Task: estimate the r²SCAN+rVV10 result for orthorhombic BiMgSr2Sb [Cmc2_1, no. 36].
Answer: electron mass (along a) 0.14 m_e, electron mass (along c) 0.73 m_e and electron mass (along b) 0.81 m_e

Q: What does r²SCAN give for TiTa5Nb6 [Immm]?
A: The formation energy is 0.02 eV per atom.

Task: estimate the r²SCAN result for monoclinic Ga3Au2Y [C2/m, no. 12].
Answer: states at Fermi level with spin-orbit coupling 0.34 per eV per atom

Task: estimate the HSE06 result for pyrochlore Tc2Sm2O7 (remark: 4f levels left out).
Answer: calculated least direct gap 2.95 eV

Q: What does HSE06 give for monoclinic C13H10I2N2O [C2/c, no. 15]?
A: The calculated band gap is 4.18 eV.

Task: estimate the r²SCAN+U+rVV10 result for CsHgFe2Cl8 [C2].
Answer: site moments (Fe) 3.71 μB

Q: What does r²SCAN give for tetragonal AuPd2Mo [P4/mmm, no. 123] (remark: metallic, and in good metals electrons carry most of the heat)?
A: The electronic thermal conductivity by Wiedemann Franz at 300 K (PBEsol + spin-orbit coupling) is 76 W/(m K), the bulk over shear modulus is 2.81, the longitudinal sound speed is 4.64 km/s, the transverse sound speed is 2.28 km/s, the mean sound speed is 2.56 km/s, the Debye temperature is 305 K and the minimum lattice thermal conductivity is 0.82 W/(m K).

Q: What does r²SCAN give for tetragonal AgNiMg5 [P4/mmm, no. 123]?
A: The width of hyperbolic range is 0.00 eV and the mean interband ε2 from 800 to 2500 nm is 28.

Q: What does r²SCAN give for Y7Ni5In6Ge3 [P-6]?
A: The formation energy is -0.71 eV per atom.

Q: What does r²SCAN+rVV10 give for monoclinic HfSrBr6 [C2/m, no. 12]?
A: The mean Bader basin volume (Sr) is 19.8 Å³, the mean Bader basin volume (Hf) is 12.5 Å³ and the mean Bader basin volume (Br) is 39.0 Å³.

Q: What does r²SCAN give for Ti3Ni7P4 [C2/m]?
A: The reflectance (450 nm) is 51 %, the reflectance (550 nm) is 53 %, the reflectance (633 nm) is 55 % and the reflectance (650 nm) is 55 %.

Task: estimate the r²SCAN result for SrRhAl3 [P4/nmm].
Answer: interband ε2 (3 eV) 9.1 and interband ε2 (5 eV) 7.5

Q: What does r²SCAN+rVV10 give for monoclinic TaKS4 [C2/c, no. 15]?
A: The elastic constant (C11) is 42.9 GPa, the elastic constant (C12) is 8.1 GPa, the elastic constant (C13) is 11.1 GPa, the elastic constant (C22) is 18.1 GPa, the elastic constant (C23) is 15.6 GPa and the elastic constant (C33) is 74.5 GPa.

Task: estimate the r²SCAN result for trigonal Sn2Zr4CN [P-3m1, no. 164].
Answer: reflectance (450 nm) 52 %, reflectance (550 nm) 50 %, reflectance (633 nm) 47 % and reflectance (650 nm) 47 %

Q: What does r²SCAN give for ThNi5 [P6/mmm]?
A: The states at the Fermi level is 0.78 per eV per atom.

Q: What does r²SCAN give for tetragonal Pt5Pd2Sc [I4/mmm, no. 139]?
A: The electrons per atom (filled shells, Sc 3d) is 1.8, the band centre from the Fermi level (filled shells, Sc 3d) is -3.31 eV, the electrons per atom (filled shells, Pd 4d) is 9.3, the band centre from the Fermi level (filled shells, Pd 4d) is -2.63 eV, the electrons per atom (filled shells, Pt 5d) is 8.9 and the band centre from the Fermi level (filled shells, Pt 5d) is -3.37 eV.

Task: estimate the HSE06 result for tetragonal RuSnCrO6 [P4_2nm, no. 102].
Answer: sizes of the largest moments within atomic spheres (Cr) 2.39 μB, sizes of the largest moments within atomic spheres (Ru) 1.63 μB and sizes of the largest moments within atomic spheres (O) 0.12 μB

Task: estimate the r²SCAN result for rhombohedral PuLi3Se3 [R-3, no. 148].
Answer: field gradient Vzz (Li) -0.032 ×10²¹ V/m², field gradient's asymmetry (Li) 0.29, quadrupole coupling size (Li) 0.031 MHz, highest NQR line (Li) 0.016 MHz, field gradient Vzz (Se) 3.64 ×10²¹ V/m² and field gradient's asymmetry (Se) 0.50

Task: estimate the r²SCAN result for rhombohedral Rh3Zr2Mg2 [R-3m, no. 166].
Answer: nearest neighbours (Zr–Rh) 2.66 Å and nearest neighbours (Mg–Rh) 2.70 Å

Task: estimate the r²SCAN+rVV10 result for triclinic IrKHCl6 [P1, no. 1].
Answer: largest spin moment within a sphere 0.47 μB

Q: What does r²SCAN give for monoclinic RhNiLa4 [P2_1/m, no. 11]?
A: The colour CIELAB (L*) is 80, the colour CIELAB (a*) is 0.00, the colour CIELAB (b*) is 4 and the colour CIELAB (C*) is 4.

Q: What does r²SCAN+U give for monoclinic CrTi2P3O12 [C2/c, no. 15]?
A: The nearest neighbours (P–O) is 1.52 Å, the nearest neighbours (Ti–O) is 1.91 Å and the nearest neighbours (Cr–O) is 2.09 Å.

Task: estimate the r²SCAN result for orthorhombic Cu2Si [Immm, no. 71].
Answer: interband ε2 (0.5 eV) 82, interband ε2 (0.75 eV) 69, interband ε2 (1 eV) 49, interband ε2 (1.25 eV) 30, interband ε2 (1.5 eV) 19 and interband ε2 (2 eV) 14

Q: What does r²SCAN give for orthorhombic ZrHfSi [Fmmm, no. 69] (remark: metallic, and in good metals electrons carry most of the heat)?
A: The bulk over shear modulus is 1.36, the longitudinal sound speed is 5.64 km/s, the transverse sound speed is 3.44 km/s, the mean sound speed is 3.80 km/s, the Debye temperature is 424 K and the minimum lattice thermal conductivity is 0.98 W/(m K).

Task: estimate the r²SCAN+rVV10 result for C14H8Se2 [P21/c].
Answer: bulk over shear modulus 2.21, longitudinal sound speed 2.99 km/s, transverse sound speed 1.59 km/s, mean sound speed 1.77 km/s, Debye temperature 235 K and minimum lattice thermal conductivity 0.68 W/(m K)

Task: estimate the r²SCAN result for SrAg4In2Al [R-3m].
Answer: states at the Fermi level per eV per atom of its element (Sr 4d) 0.60, states at the Fermi level per eV per atom of its element (Ag 4d) 0.043, states at the Fermi level per eV per atom of its element (In 5s) 0.057, states at the Fermi level per eV per atom of its element (In 5p) 0.44 and states at the Fermi level per eV per atom of its element (Al 3p) 0.29

Q: What does r²SCAN give for BaCa5Au6 [P2/m]?
A: The formation energy is -0.78 eV per atom.

Q: What does r²SCAN give for rhombohedral TcSr3LiO6 [R-3c, no. 167]?
A: The volume is 13.6 Å³ per atom.

Q: What does r²SCAN shifted to the HSE06 gap give for tetragonal NaCr2CmO8 [I-4m2, no. 119]?
A: The refractive index at long wavelengths is 2.10, the electronic permittivity is 4.43, the refractive index at 589 nm is 2.19, the birefringence at long wavelengths is 0.111, the birefringence at 589 nm is 0.120 and the Abbe number is 17.

Task: estimate the r²SCAN result for cubic Al12Re [Im-3, no. 204].
Answer: unscreened plasma energy of free electrons 4.05 eV, lowest plasmon 17.36 eV, plasmonic quality −ε1/ε2 at 633 nm 0.29, sunlight absorbed by an opaque piece 30 %, daylight through a 10 nm film 9 % and mean interband ε2 from 800 to 2500 nm 67

Task: estimate the r²SCAN result for trigonal ZnFeV [P3m1, no. 156].
Answer: plasma frequency 3.97 eV, rms Fermi velocity 3.80 ×10⁵ m/s, resistivity times mean free path 12.8 ×10⁻¹⁶ Ω m², lowest plasma frequency 3.62 eV, highest plasma frequency 4.58 eV and resistivity times mean free path along best axis 10.5 ×10⁻¹⁶ Ω m²

Task: estimate the r²SCAN result for tetragonal PdVZr2 [P4/mmm, no. 123].
Answer: volume 18.6 Å³ per atom